| Crystal | Space group | System | Method | Remark | Result |
|---|---|---|---|---|---|
| oxygen at a Σ3 (112)[11̄0] symmetrical tilt grain boundary in face-centered cubic rhodium | - | interstitial segregant, 1.41 atoms/nm² of boundary | r²SCAN | - | minimum O-Rh distance 2.03 angstrom; q_Bader(O solute) -0.91 e; dilation normal to the GB plane relative to the clean GB 0.10 angstrom |
| bare W(110) surface | - | dichlorodimethylsilane adsorbed, 1.13 nm² supercell, gas pressure 10 Pa | transition-state theory on r2SCAN+rVV10 | - | log10 of the equilibrium fractional coverage by the intact molecule at 250 °C, ignoring reactions -4.8 |
| Zr-Ti-Ni compound ZrTi₂Ni₉ | R3̄m | r2SCAN-relaxed structure | LAK | - | vF (Fermi-surface average) 3.74 ×10⁵ m/s |
| electron-induced heterolysis AlH₂(NH₂) → AlH₂⁺ + NH₂⁻ in the gas phase | - | - | r2SCAN-D4//ωB97X-D3(BJ) | not checked against measurements | Eth (thermochemical, 0 K) 11.17 eV |
| gas-phase reaction Ir(EtCp)(CO)2 + H2 → IrH(CO)2 + EtCpH | - | - | CCSD(T)//PBE0-D3(BJ) | not checked against measurements | reaction enthalpy at 298 K 212.0 kJ/mol |
| Pb-doped monoclinic Hf₀.₅Zr₀.₅O₂ (P21/c) with Pb on 3.12% of cation sites and charge-compensating vacancies on 1.56% of O sites | - | zero external stress, random alloy modelled by one Zr₁₆Hf₁₅PbO₆₃ SQS | HSE | not checked against measurements | mean electronic dielectric constant 4.45 |
| amorphous In-Ga oxide (In:Ga = 1:5) | - | Ga atom (neighbours O at 1.89, 1.92, 2.02 and 2.04 Å; nearest metal Ga at 3.08 Å; 1.86 Å from the defect) with the most spin in its sphere at an O vacancy (charge +1; the missing O was bonded to 1 In and 2 Ga; nearest metals Ga at 1.9 Å, In at 2.2 Å, Ga at 2.4 Å, Ga at 3.4 Å and Ga at 3.7 Å) | r²SCAN | a learned potential made the glass; this form is never the stable one in HSE06 | Ns↑ − Ns↓ in the atom's PAW sphere 0.103 electrons; p-projected spin density integrated over the atomic PAW sphere 0.086 electrons; atomic d spin population ρd within the PAW radius 0.010 electrons |
| the gas-phase dissociative electron attachment e⁻ + SiH2(OSiMe3) → SiH2⁻ + OSiMe3 | - | - | CCSD(T)//ωB97X-D3(BJ) | not checked against measurements | Eth (thermochemical, 0 K) 3.47 eV |
| methylated a-SiO₂ (SiOCH model) with 2.8 Si-CH₃ and 1.4 OH per nm² | - | reaction APTES → C9H22NO3Si* + H* (by N-H scission, opening one of the surface's Si-O bonds; APTES = (3-aminopropyl)triethoxysilane), in-plane cell area 1.45 nm² | ωB97M-V//r2SCAN+rVV10 | not checked against measurements; one patch of a glass that a learned potential made; the slab may have a lower form | ΔE, separated reactants → adsorbed products -0.99 eV |
| the aqueous reaction CH3C(O)OOH + SiH(GeH3)3 → CH3COOH + Si(OH)(GeH3)3 | - | undissociated molecules at 1 mol/L in pure water, no explicit solvent | LC-ωPBE-D3(BJ)/SMD//B3LYP-D4 | checked against only a few measurements | free energy of reaction ΔGr (T = 25 °C) -401.4 kJ/mol |
| gas-phase ion-pair formation e⁻ + AlH(NHtBu) → Al(NHtBu)⁺ + H⁻ + e⁻ | - | - | r2SCAN-D4//ωB97X-D3(BJ) | not checked against measurements | Eth (thermochemical, 0 K) 8.85 eV |
| electron-impact ion-pair formation from gas-phase WF₂(OH) giving WF(OH)⁺ and F⁻ | - | - | r2SCAN-D4//ωB97X-D3(BJ) | not checked against measurements; a ground state's spin is unsure | Eth (thermochemical, 0 K) 9.76 eV |
| H⁺ ejection from gaseous C₂F₅CH=CH₂ under electron impact (products: CF₃CF₂CHCH + H⁺ + 2 e⁻) | - | parent molecule: 3,3,4,4,4-pentafluoro-1-butene | B2GP-PLYP-D3(BJ)//ωB97X-D3(BJ) | this method's mean absolute error is over its lab check's limit | Eth (thermochemical, 0 K) 18.32 eV |
| rutile (100) TiO₂/ZrO₂ SL | - | space group P2, fully relaxed cell, 3/3 cation-plane repeat | GGA-PBEsol | not checked against measurements | softest optical mode frequency at Γ (36 atoms per cell, LO-TO splitting not included) 87 cm⁻¹; highest zone-centre optical phonon frequency in the 36-atom cell without LO-TO splitting 818 cm⁻¹ |
| V_O + 2 Cl near the a-Al₂O₃/a-InGaZnO₄ interface | - | distance from interface 1 into the amorphous Al₂O₃: 0.6 Å | HSE | one site in one model; a lower structure may be missing; not checked against measurements | binding energy of 2 Cl relative to free atoms (positive = bound), in charge state +2 before and after 0.47 eV; binding energy against dissociation into 2 free Cl atoms (positive = bound), at EF = EV of amorphous InGaZnO₄ 0.47 eV; binding energy against dissociation into 2 free Cl atoms (positive = bound), at EF = EV + Eg/2 of amorphous InGaZnO₄ 1.20 eV; binding energy against dissociation into 2 free Cl atoms (positive = bound), at EF = EC of amorphous InGaZnO₄ 3.83 eV |
| amorphous InGaZnO₄ | - | O atom (bonded to 2 Ga and 1 Zn; 3.37 Å from the defect) at an O vacancy (charge +2; the missing O was bonded to 2 In and 1 Zn; nearest metals In at 2.0 Å, In at 2.1 Å, Zn at 2.8 Å, Zn at 3.5 Å and Ga at 3.6 Å) | r²SCAN | not checked against measurements; a learned potential made the glass; includes a lasting rearrangement of the glass; without the cell's charged background, about 0.2 eV higher per unit of positive charge; with the core hole its sign may differ | O 1s binding energy shift in the initial-state approximation, relative to the O mean in the pristine film 0.46 eV; initial-state ΔBE(O 1s) vs. the same atom without the defect -0.16 eV |
| gas-phase dissociative ionization e⁻ + PH2(NHtBu) → PH(NHtBu)⁺ + H + 2 e⁻ | - | - | PBE0-D3(BJ)//ωB97X-D3(BJ) | not checked against measurements | Eth (thermochemical, 0 K) 9.76 eV |
| CN* → C* + N* on Ru(0001) | - | - | RPBE//rev-vdW-DF2 | not checked against measurements | ΔE_rxn (species adsorbed separately) -0.79 eV |
| a-Si₄O₅N₂ | - | reaction Si-N + NH3 → Si-NH2 + H-N of one molecule with one Si-N bond, single representative site, d(Si–N) = 1.71 Å, attacked Si coordination: 1 O + 3 N, leaving N coordination: 3 Si, ∠Si–N–Si = 113° and 119° to the breaking bond | r2SCAN+rVV10 | a learned potential made the glass; the attacked bond doesn't fully break | zero-point correction to ETS, with the free gas and the empty glass as reference 0.00 eV; change in zero-point energy on reaction (from the free molecule and the empty glass) 0.12 eV |
| bare C54-TiSi2(001) | - | reaction MoCp2H2 → MoH2(C5H5)* + C5H5* (MoCp2H2 = bis(cyclopentadienyl)dihydridomolybdenum), 1.57 nm² cell, gas at 10 Pa | transition-state theory on rev-vdW-DF2//r2SCAN+rVV10 | this method missed its lab check on sticking probabilities; a higher saddle may lie on the way; other bonds change too; the adsorbed molecule has a nearly broken bond; the slab has a lower form; with estimated vibrations | log10 of the net turnover frequency in s⁻¹ at 150 °C, neglecting competing reactions 1.3; log10 of the net turnover frequency in s⁻¹ at 250 °C, neglecting competing reactions 3.6; log10 of the net turnover frequency in s⁻¹ at 350 °C, neglecting competing reactions 4.1; log10 of the net turnover frequency in s⁻¹ at 450 °C, neglecting competing reactions 4.1 |
| the gas-phase dissociative electron attachment e⁻ + ZnCl(iPr-amd) → Zn(iPr-amd)⁻ + Cl | - | iPr-amd: N,N'-diisopropylacetamidinato | ωB97M-V//ωB97X-D3(BJ) | not checked against measurements | Eth (thermochemical, 0 K) 3.73 eV |
| NaIrO3 | Cmcm | r2SCAN structure, axes a < c < b | PBEsol + Boltzmann transport with a constant mean free path | the same calculation in r2SCAN missed its lab check; so anisotropic that a polycrystal's value can lie far from the mean; numerically unsure, as it hardly conducts in one direction | Hall carrier density at 295 K from the absolute value of the average Hall coefficient 2.57 ×10²² cm⁻³ |
| gas-phase dissociative electron attachment e⁻ + Cu(acac)(N2) → Cu(N2) + acac⁻ | - | acac: acetylacetonato | r2SCAN-D4//ωB97X-D3(BJ) | not checked against measurements; a ligand is only loosely held, with no true bond | Eth (thermochemical, 0 K) 1.90 eV |
| gaseous TiF2Cl2 | - | name: dichlorodifluorotitanium | binary-encounter-Bethe (BEB) theory on Hartree-Fock orbitals with an ωB97M-V threshold | not checked against measurements; Hartree-Fock's electronic state may differ from DFT's | total ionization cross section at an incident electron energy of 15 eV 0.480 Å²; total ionization cross section at an incident electron energy of 20 eV 2.44 Å²; total ionization cross section at an incident electron energy of 30 eV 5.77 Å²; total ionization cross section at an incident electron energy of 50 eV 8.86 Å²; total ionization cross section at an incident electron energy of 70 eV 9.82 Å²; total ionization cross section at an incident electron energy of 100 eV 9.95 Å² |
| Al/Co-terminated CoAl(110) with adsorbed AlHI₂ | - | - | detailed balance with unit sticking on optB88-vdW//rev-vdW-DF2 | the same calculation in rev-vdW-DF2 missed its lab check on binding energies; an adsorbate has partly split; some starts fell apart, so it may be short-lived | log10(kd/s⁻¹) for desorption at 200 °C -16.5; log10(kd/s⁻¹) for desorption at 300 °C -10.7; log10(kd/s⁻¹) for desorption at 400 °C -6.6 |
| SiMe4 adsorbed on Si(111), with one H on each top Si atom | - | molecularly adsorbed at 0.87 per nm² | r2SCAN+rVV10 | - | E_def,surf 0.00 eV; adsorbate deformation energy 0.00 eV; ΔE_int of the deformed adsorbate and slab -0.26 eV; non-local dispersion part of the adsorption energy -0.23 eV |
| Al₀.₇₅Sc₀.₂₅N (wurtzite), Gd content 12.5% of cation sites | - | zero external stress, random alloy modelled by one Al₃₀Sc₁₂Gd₆N₄₈ SQS | GGA-PBEsol | - | static relative permittivity εr normal to c at constant strain 10.74; ε∥(0) for E ∥ c at fixed strain 15.27 |
| Ti-Pd compound Ti₂Pd₃ | Cmcm | r2SCAN-relaxed structure, c < b < a | r²SCAN | - | ballistic conductance per unit area across the (001) plane 0.486 ×10¹⁵ S/m²; ballistic conductance per unit area across the (100) plane 0.379 ×10¹⁵ S/m²; ballistic conductance per unit area across the (010) plane 0.461 ×10¹⁵ S/m²; ballistic conductance per unit area across the (110) plane 0.456 ×10¹⁵ S/m²; ballistic conductance per unit area across the (101) plane 0.482 ×10¹⁵ S/m²; ballistic conductance per unit area across the (011) plane 0.483 ×10¹⁵ S/m² |
| amorphous Si₃N₄ with surface densities of 4.3 NH₂ and 4.3 NH per nm² | - | benzotriazole adsorbed, in-plane cell area 1.16 nm² | transition-state theory on optB88-vdW//r2SCAN+rVV10 | not checked against measurements; one patch of a glass that a learned potential made; the slab has a lower form | activation energy for molecular desorption from the Arrhenius equation at 250 °C 1.09 eV; log10 of the rate coefficient for molecular desorption in s⁻¹ at 150 °C 4.1; log10 of the rate coefficient for molecular desorption in s⁻¹ at 250 °C 6.7; log10 of the rate coefficient for molecular desorption in s⁻¹ at 350 °C 8.3; log10 of the rate coefficient for molecular desorption in s⁻¹ at 450 °C 9.5 |
| Fd-3m Si_(1−x)Tl_x with x = 1.56% (7.7×10²⁰ substitutional Tl atoms per cm³) | - | periodic neutral impurities, r2SCAN lattice of the undoped host, spin-orbit coupling neglected | HSE06 on r2SCAN geometries | not checked against measurements | host-core-aligned shift of the valence band maximum (VBM) with doping 0.268 eV; retained spectral weight at the valence band maximum (VBM) 78 %; proportion of the VBM wavefunction residing on Tl 10 %; conduction-band shift ΔEc relative to the undoped crystal, aligned at the host cores 0.046 eV; unfolded weight at the conduction band edge Ec 98 %; Tl character at the bottom of the conduction band 1.8 % |
| amorphous Al2O3 with 7.2 OH per nm² | - | reaction O-H* + SiMe3Cl → O-SiMe3* + HCl (SiMe3Cl = chlorotrimethylsilane), 1.11 nm² cell | optB88-vdW//r2SCAN+rVV10 | not checked against measurements; one patch of a glass that a learned potential made; other bonds change too; the slab has a lower form | ΔE, separated reactants → adsorbed products -0.82 eV; reaction energy between isolated reactants and isolated products -0.46 eV; E_des of the gaseous product 0.36 eV |
| dissociative electron capture by gaseous SO₂Cl to give SOCl + O⁻ | - | - | r2SCAN-D4//ωB97X-D3(BJ) | not checked against measurements | Eth (thermochemical, 0 K) 2.35 eV |